trigonal ordered HgSe0.5Te0.5 [P3m1, No. 156] ([11-20] axis strained by +3%, remaining dimensions unchanged) was studied in SevenNet-0 (machine-learned potential), where its energy relative to the unstrained cell equals 4.213 meV/atom and its uniaxial stress, positive in tension equals 1.308 GPa. monoclinic ordered Ge0.4Si0.6O2 [C2, No. 5] (+1% (001) biaxial strain) was studied in MACE-MPA-0 (machine-learned potential), where its energy relative to the unstrained cell equals 1.106 meV/atom and its mean in-plane stress, positive in tension equals 0.807 GPa. SnSi5 [P21/m] (-2% biaxial strain in the (001) plane) was studied in GFN1-xTB (tight binding), where its energy relative to the unstrained cell equals 8.691 meV/atom and its mean in-plane stress, positive in tension equals -2.950 GPa. trigonal ordered CuIn0.5Ga0.5O2 [P-3m1, No. 164] (sheared by +1.5% between the [11-20] and [1-100] axes) was studied in PET-OMat-S+D3(BJ) (machine-learned potential), where its energy relative to the unstrained cell equals 0.409 meV/atom and its shear stress equals 0.708 GPa. monoclinic ordered GeS0.25Se1.75 [C2, No. 5] (+0.5% (010) biaxial strain) was studied in PET-OMat-S+D3(BJ) (machine-learned potential) (remark: doubtful: it relaxed to a cell whose proportions differ from the given one's by over 8%), where its energy relative to the unstrained cell equals 0.230 meV/atom and its mean in-plane stress, positive in tension equals 0.276 GPa. Ti3AlN [Pm-3m] (+1% uniaxial strain along [110]) was studied in SevenNet-l3i5 (machine-learned potential), where its energy relative to the unstrained cell equals 0.750 meV/atom and its uniaxial stress, positive in tension equals 1.691 GPa. rhombohedral Li2O6TeZr [R3, No. 146] ((0001) biaxial strain, ε_∥ = +1.6%, ε_⊥ = 0) was studied in LDA+SOC, where its energy relative to the unstrained cell equals 4.877 meV/atom and its mean in-plane stress, positive in tension equals 4.510 GPa. SnCdO2 [Cm] (-0.5% biaxial strain in the (010) plane) was studied in rev-vdW-DF2, where its energy relative to the unstrained cell equals 0.197 meV/atom and its mean in-plane stress, positive in tension equals -0.458 GPa. Within DFT-LDA, trigonal titanium(IV) oxide [P3_121, No. 152] (uniaxial strain ε = +1.5% along [0001]) (remark: doubtful: it includes the strain energy of another functional's geometry) is found to have an energy relative to the unstrained cell of 1.990 meV/atom. Within DFT-LDA, a nanosheet of boron nitride (in-plane ε_xx = ε_yy = +2%) is found to have an energy relative to the unstrained cell of 23.26 meV/atom and a mean in-plane stress, positive in tension of 6.636 N/m. trigonal Co7Pd3 [P3m1, No. 156] (uniaxial strain ε = +1% along [1-100]) was studied in PET-OMat-S (machine-learned potential), where its energy relative to the unstrained cell equals 0.859 meV/atom and its uniaxial stress, positive in tension equals 2.208 GPa. Within DFT (PBEsol), BaSrF4 [P4/nmm] (-0.5% biaxial strain in the (001) plane) is found to have an energy relative to the unstrained cell of 0.504 meV/atom and a mean in-plane stress, positive in tension of -0.573 GPa. Within LAK, tetragonal zirconium(IV) oxide (-2.4% (001) biaxial strain) is found to have an energy relative to the unstrained cell of 24.81 meV/atom and a mean in-plane stress, positive in tension of -14.15 GPa. tetragonal ordered Hf0.25Ti0.25Zr0.5O2 [I-42m, No. 121] (+1% (100) biaxial strain) was studied in PET-OMAD-S+D3(BJ) (machine-learned potential), where its energy relative to the unstrained cell equals 2.626 meV/atom and its mean in-plane stress, positive in tension equals 3.806 GPa. W2SSe3 [P3m1] (+1.5% uniaxial strain along [1-100]) was studied in GFN1-xTB (tight binding), where its energy relative to the unstrained cell equals 2.269 meV/atom and its uniaxial stress, positive in tension equals 2.612 GPa. rhombohedral ordered Mg0.5Cd0.5Si0.5Ge0.5O3 [R3, No. 146] ((0001) biaxial strain, ε_∥ = +2.25%, ε_⊥ = 0) was studied in DFT (PBE), where its energy relative to the unstrained cell equals 14.31 meV/atom and its mean in-plane stress, positive in tension equals 9.766 GPa. tetragonal Co3Fe4Ni [P4/mmm, No. 123] (uniaxial strain ε = +1% along [110]) was studied in EAM (force field), where its energy relative to the unstrained cell equals 0.214 meV/atom and its uniaxial stress, positive in tension equals 0.602 GPa. rhombohedral CHf7N6 [R-3m, No. 166] (-2% (0001) biaxial strain) was studied in PET-OMat-S (machine-learned potential), where its energy relative to the unstrained cell equals 13.37 meV/atom and its mean in-plane stress, positive in tension equals -9.316 GPa. monoclinic O6Si2Sn [C2, No. 5] (uniaxial strain ε = +1% along [001]) was studied in DFT (PBEsol), where its energy relative to the unstrained cell equals 0.171 meV/atom and its uniaxial stress, positive in tension equals 0.606 GPa. orthorhombic Cd2Te3Zn [Imm2, No. 44] (uniaxial strain ε = +1.5% along [001]) was studied in r2SCAN meta-GGA, where its energy relative to the unstrained cell equals 0.699 meV/atom and its uniaxial stress, positive in tension equals 0.463 GPa. Within PET-OMAD-S (machine-learned potential), trigonal MoN2Nb [P-3m1, No. 164] ((11-20) biaxial strain, ε_∥ = +3%, ε_⊥ = 0) is found to have an energy relative to the unstrained cell of 44.42 meV/atom and a mean in-plane stress, positive in tension of 21.83 GPa. Within MACE-MPA-0 (machine-learned potential), cinnabar-type HgSe [P3121] (+1.5% biaxial strain in the (10-10) plane) is found to have an energy relative to the unstrained cell of 0.361 meV/atom and a mean in-plane stress, positive in tension of 0.082 GPa. PtNi3GeSi3 [Pm] (+1% uniaxial strain along [100]) was studied in MACE-MPA-0 (machine-learned potential), where its energy relative to the unstrained cell equals 0.530 meV/atom and its uniaxial stress, positive in tension equals 1.274 GPa. cubic BaO3Ta [Pm-3m, No. 221] (-2% (001) biaxial strain) was studied in PET-OMat-S (machine-learned potential), where its energy relative to the unstrained cell equals 13.91 meV/atom and its mean in-plane stress, positive in tension equals -8.347 GPa. Within PBE+D3(BJ), monoclinic PtS4Sn [P2/m, No. 10] (-2.25% (001) biaxial strain) is found to have an energy relative to the unstrained cell of 7.348 meV/atom and a mean in-plane stress, positive in tension of -2.606 GPa. Within DFT (PBEsol), AlGaO3 [R3c] (-2% biaxial strain in the (11-20) plane) is found to have an energy relative to the unstrained cell of 10.73 meV/atom and a mean in-plane stress, positive in tension of -9.357 GPa. Ga2PAs [Cm] (+3% uniaxial strain along [100], other dimensions held) was studied in DFT (PBEsol), where its energy relative to the unstrained cell equals 8.056 meV/atom and its uniaxial stress, positive in tension equals 4.136 GPa. Within DFT-LDA, rhombohedral ordered Ga0.5Al0.5 [R-3m, No. 166] (+1.5% (10-10) biaxial strain) (remark: doubtful) is found to have an energy relative to the unstrained cell of 1.179 meV/atom. Within PET-OMat-S (machine-learned potential), orthorhombic Al4CoNiPt2 [Amm2, No. 38] (+1.5% (001) biaxial strain) is found to have an energy relative to the unstrained cell of 4.041 meV/atom and a mean in-plane stress, positive in tension of 3.367 GPa. cubic anhydrous calcium sulfate [F-43m, No. 216] (uniaxial strain ε = -1% along [111]) was studied in RPBE, where its energy relative to the unstrained cell equals 0.267 meV/atom and its uniaxial stress, positive in tension equals -0.250 GPa. orthorhombic ordered In0.75Ga0.25Sb0.25As0.75 [Pmm2, No. 25] (-1% (001) biaxial strain) was studied in r2SCAN meta-GGA, where its energy relative to the unstrained cell equals 1.548 meV/atom and its mean in-plane stress, positive in tension equals -0.849 GPa. Within EAM (force field), orthorhombic ordered Zr0.5Ti0.5Cu [Amm2, No. 38] (-1.6% (100) biaxial strain) (remark: doubtful: it relaxed to a cell whose proportions differ from the given one's by over 8%) is found to have an energy relative to the unstrained cell of 4.823 meV/atom and a mean in-plane stress, positive in tension of -3.281 GPa.